Computed values

CH$_3$* → CH$_2$* + H* on CH$_3$-precovered Ir(211) (8.2 CH$_3$/nm²), surface cell area 1.09 nm² by harmonic transition-state theory on r²SCAN+rVV10//rev-vdW-DF2 (remark: the same calculation in rev-vdW-DF2 missed its lab check on clean surfaces' barriers; the barrier may be too high, as the path starts above the reactants' lowest state) => 200 °C forward rate constant, log10(k/s⁻¹) 9.0, 300 °C forward rate constant, log10(k/s⁻¹) 9.7, 400 °C forward rate constant, log10(k/s⁻¹) 10.2
bond scission in Ru(CH$_2$CHCHCH$_2$)(CO)$_3$* to give Ru(CH$_2$CHCHCH$_2$)(CO)$_2$* and CO* on Ru(0001) with a pre-existing CH$_2$CHCHCH$_2$ adlayer of density 1.9 nm⁻², surface cell area 1.59 nm² by harmonic transition-state theory on RPBE//rev-vdW-DF2 (remark: a ligand is bound by another atom than usual; may be too fast, as any rise to the separated fragments isn't counted) => 200 °C forward rate constant, log10(k/s⁻¹) 11.5, 300 °C forward rate constant, log10(k/s⁻¹) 11.8, 400 °C forward rate constant, log10(k/s⁻¹) 12.1
Al(N(CH$_3$)$_2$)F$_2$* → AlF$_2$* + N(CH$_3$)$_2$* on the Al-terminated NiAl(100) surface by harmonic transition-state theory on optB88-vdW//rev-vdW-DF2 (remark: the same calculation in rev-vdW-DF2 missed its lab check on barriers) => 200 °C forward rate constant, log10(k/s⁻¹) 5.0, 300 °C forward rate constant, log10(k/s⁻¹) 6.6, 400 °C forward rate constant, log10(k/s⁻¹) 7.7, log10(k$_{rev}$/s⁻¹) at 300 °C, per site at unit coverages 8.8, log10 of the reactive sticking probability at 300 °C 0.0
reaction Rh(cyclo[CH2CHCHCHCHCH])(MeCp)* → Rh(MeCp)* + cyclo[CH2CHCHCHCHCH]* on Rh(100) by harmonic transition-state theory on rev-vdW-DF2 (remark: this method missed its lab check on barriers; a bond is so stretched that an adsorbate may be little more than its pieces; the barrier may be too low, as DFT didn't follow the whole path) => 200 °C forward rate constant, log10(k/s⁻¹) 8.8, 300 °C forward rate constant, log10(k/s⁻¹) 9.5, 400 °C forward rate constant, log10(k/s⁻¹) 9.9
surface reaction HCHO(ads) → HCO(ads) + H(ads) on Cp-covered Mo(110) (2.3 Cp nm⁻²), surface cell area 1.75 nm² by harmonic transition-state theory on optB88-vdW//rev-vdW-DF2 (remark: the same calculation in rev-vdW-DF2 missed its lab check on clean surfaces' barriers) => 200 °C forward rate constant, log10(k/s⁻¹) 10.2, 300 °C forward rate constant, log10(k/s⁻¹) 10.7, 400 °C forward rate constant, log10(k/s⁻¹) 11.1, log10(k$_{rev}$/s⁻¹) at 300 °C, per site at unit coverages 6.6
reaction Ti(CH3)2Cp2* → Ti(cyclo[CCHCHCHCH])(CH3)2(Cp)* + H* on Si-terminated C54-TiSi2(111) precovered with 2.8 (Cp) per nm², surface cell area 1.82 nm² by harmonic transition-state theory on r²SCAN+rVV10//rev-vdW-DF2 (remark: the same calculation in rev-vdW-DF2 missed its lab check on clean surfaces' barriers; the surface itself rearranges; may be too fast, as any rise to the separated fragments isn't counted) => 200 °C forward rate constant, log10(k/s⁻¹) -5.8, 300 °C forward rate constant, log10(k/s⁻¹) -2.9, 400 °C forward rate constant, log10(k/s⁻¹) -0.9, log10 of the probability of reaction per impinging gas molecule at 300 °C, provided the layer does not block it -13.2
the reaction Mo(CO)2* → Mo(CO)* + CO* on Mo/Si-terminated tetragonal MoSi2(110) by harmonic transition-state theory on r²SCAN+rVV10//rev-vdW-DF2 (remark: the same calculation in rev-vdW-DF2 missed its lab check on barriers) => 200 °C forward rate constant, log10(k/s⁻¹) 4.8, 300 °C forward rate constant, log10(k/s⁻¹) 6.2, 400 °C forward rate constant, log10(k/s⁻¹) 7.3, log10(k$_{rev}$/s⁻¹) at 300 °C, per site at unit coverages 10.6
the reaction AlCl3F* → AlCl3* + F* on Al/Ru-terminated RuAl(110) by harmonic transition-state theory on optB88-vdW//rev-vdW-DF2 (remark: the same calculation in rev-vdW-DF2 missed its lab check on barriers; DFT didn't follow the whole path) => 200 °C forward rate constant, log10(k/s⁻¹) 4.6, 300 °C forward rate constant, log10(k/s⁻¹) 6.0, 400 °C forward rate constant, log10(k/s⁻¹) 7.1, log10(k$_{rev}$/s⁻¹) at 300 °C, per site at unit coverages 8.1
reaction SiH3Cl* → SiH3* + Cl* on Si-terminated PtSi(011) (axes b < a < c) precovered with 3.8 CH2CHCH2 per nm², surface cell area 1.58 nm² by harmonic transition-state theory on optB88-vdW//rev-vdW-DF2 (remark: the same calculation in rev-vdW-DF2 missed its lab check on clean surfaces' barriers; the barrier may be too high, as the path starts above the reactants' lowest state) => 200 °C forward rate constant, log10(k/s⁻¹) 0.9, 300 °C forward rate constant, log10(k/s⁻¹) 2.7, 400 °C forward rate constant, log10(k/s⁻¹) 4.0, log10(k$_{rev}$/s⁻¹) at 300 °C, per site at unit coverages -4.4, log10 of the probability of reaction per impinging gas molecule at 300 °C, provided the layer does not block it -8.3
fragmentation of surface-bound Ni(CH$_2$CHCH$_2$)(CH$_2$CHCH) into Ni(CH$_2$CHCH$_2$) and CH$_2$CHCH adsorbates on NiSi(010) (Ni and Si in the terminating layer, unit cell edges b < a < c) by harmonic transition-state theory on rev-vdW-DF2 (remark: this method missed its lab check on barriers) => 200 °C forward rate constant, log10(k/s⁻¹) 6.8, 300 °C forward rate constant, log10(k/s⁻¹) 7.9, 400 °C forward rate constant, log10(k/s⁻¹) 8.6, log10(k$_{rev}$/s⁻¹) at 300 °C, per site at unit coverages 0.2
the reaction CuH* + H* → Cu* + H2* on Al/Cu-terminated θ-CuAl2(101) by harmonic transition-state theory on optB88-vdW//rev-vdW-DF2 (remark: the same calculation in rev-vdW-DF2 missed its lab check on barriers; the saddle is only one stage's, and another may be higher; DFT didn't follow the whole path) => common logarithm of the rate constant of the forward reaction in s⁻¹ per site, at 200 °C and unit coverages 2.6, common logarithm of the rate constant of the forward reaction in s⁻¹ per site, at 300 °C and unit coverages 4.6, common logarithm of the rate constant of the forward reaction in s⁻¹ per site, at 400 °C and unit coverages 6.0, log10(k$_{rev}$/s⁻¹) at 300 °C, per site at unit coverages 3.6
reaction Hf(Cp)* → Hf* + (Cp)* on Si-terminated HfSi(210) (axes b < c < a) by harmonic transition-state theory on rev-vdW-DF2 (remark: this method missed its lab check on barriers; a much lower path may exist) => 200 °C forward rate constant, log10(k/s⁻¹) -8.5, 300 °C forward rate constant, log10(k/s⁻¹) -4.7, 400 °C forward rate constant, log10(k/s⁻¹) -2.1, log10(k$_{rev}$/s⁻¹) at 300 °C, per site at unit coverages 8.5